Calculated properties

Calculations on a neutral Ta vacancy in Ca2LaTaN4 in Pmn21 (32-atom cell) with HSE06 yield a computed largest energy gap near the Fermi level of 1.236 eV, a computed energy of the lowest unoccupied state relative to the highest occupied state of 1.236 eV, a net magnetic moment of the simulation cell (spin only) of 5 μB and a largest atomic spin magnetic moment of 0.874 μB. With r2SCAN+D3(BJ), we obtain for a substitutional S impurity at the Br site in Zr₂BrCl₅ in Amm2 (1-in-4 replacement) (remark: doubtful: a missing or small moment may come from starting with too little spin, or none) a computed energy of the lowest unoccupied state relative to the highest occupied state of 0.000 eV. With HSE06, we obtain for a substitutional S impurity at the Te site (site 5 of 5) in MgCd₄Te₅ in R3m (1-in-20 replacement) a computed largest energy gap near the Fermi level of 1.601 eV and a computed energy of the lowest unoccupied state relative to the highest occupied state of 1.601 eV. With PET-OMat-S (machine-learned potential), we obtain for Ba3CaZn4Sn4 in C2/m a VRH shear modulus G of 22.26 GPa, a Hill Young's modulus E_H of 54.81 GPa, a maximum phonon frequency at Γ (simulation cell) of 175.8 1/cm, a ν (Hill average) of 0.231, a longitudinal wave velocity of the polycrystalline aggregate of 3.449 km/s and a speed of sound (shear waves, polycrystal) of 2.040 km/s. With r²SCAN, we obtain for the (1 0 0) surface plane of SnHg₃S₄ in I-42m (15.0 Å thick film) an ionization potential (IP) of 4.90 eV. Calculations on Mn₃Fe₃PtNi in P4mm with r²SCAN yield a volume of 13.4 Å^3/atom. Calculations on the (0 1 0) surface plane of Sr₂GeO₄ (strontium orthogermanate) in Fddd (10.4 Å thick film) with r²SCAN yield a surface energy σ of 1.05 J/m2. Calculations on the (11-20) surface plane of MgCdSSe in P3m1 (8.3 Å thick film) with HSE06 yield a computed energy gap of 3.27 eV. With BEEF-vdW, we obtain for a slab model of the (110) surface of Sc₂CuS (~10 Å thick, indexed on the ordered crystal's axes, outermost Sc replaced by Lu) a work function φ of 3.20 eV. Calculations on Mg₄HfZrFe₂Rh₈ in I4/mmm with r²SCAN yield a net magnetization of 0.54 μ_B/atom. With vdW-DF-cx, we obtain for the (0 1 0) surface plane of Hg₂Zn₃S₄Se in Cm (7.9 Å thick film) a computed energy gap of 1.77 eV. Calculations on a neutral Ti-site vacancy (site 1 of 3) in Ti₃PtSi₄ in Pm (32-atom supercell) with PBEsol yield a DOS near E_F (about ±0.4 eV) of 0.569 states/eV per atom. With r²SCAN, we obtain for a substitutional Cu impurity at the Pd site (site 2 of 3) in SrPd₁₂ in Immm (1-in-24 replacement) a substitutional energy of -0.10 eV. Calculations on La₂Zr₂GeO₉ in C2/m with r2SCAN+D3(BJ)-ATM yield a computed largest energy gap near the Fermi level of 4.398 eV and a computed energy of the lowest unoccupied state relative to the highest occupied state of 4.398 eV. With r2SCAN-L, we obtain for a substitutional Se impurity at the S site in Sc₂SbS in R-3m (1-in-7 replacement) (remark: doubtful: it includes the strain energy of another functional's geometry) a substitutional energy of 0.50 eV. With r²SCAN, we obtain for Pd₂Ga in P-1 a DOS near E_F (about ±0.4 eV) of 0.294 states/eV per atom. With PBEsol, we obtain for Hf₂Ga₅ in P4/mbm a computed energy gap of 0.00 eV. Calculations on RhPt8Al2 in C2/m with r²SCAN yield a min. internuclear distance of 2.590 Å. With rev-vdW-DF2, we obtain for a substitutional Y impurity at the Ca site in CaAgGe₂ in Pnma (1-in-8 replacement) (remark: doubtful: it includes the strain energy of another functional's geometry) a substitutional energy of -0.30 eV. With PET-MAD-S 1.6 (machine-learned potential), we obtain for GaAlIn₄P₃Sb₃ in Pmm2 a longitudinal wave velocity of the polycrystalline aggregate of 4.322 km/s, a speed of sound (shear waves, polycrystal) of 2.393 km/s and a Debye temperature from elastic constants of 261.5 K. With SevenNet-0+D3(BJ) (machine-learned potential), we obtain for Sc₂BiSbSe₆ in Cm a VRH shear modulus G of 16.92 GPa, a Hill Young's modulus E_H of 44.54 GPa, a maximum phonon frequency at Γ (simulation cell) of 248.4 1/cm and a ν (Hill average) of 0.316. Calculations on PdPtSe₂O₆ in P-1 with mBEEF yield an average electron effective mass of 1.53 m_0. Calculations on Cd₅Zn₃S₇Se in P3m1 with r²SCAN yield an a-axis lattice constant of 4.031 Å and a lattice constant c of 26.76 Å. With optPBE-vdW, we obtain for the (1 0 1) surface plane of Ir₄Al in I4/m (9.7 Å thick film) a DOS near E_F (about ±0.2 eV) of 0.984 states/eV per atom.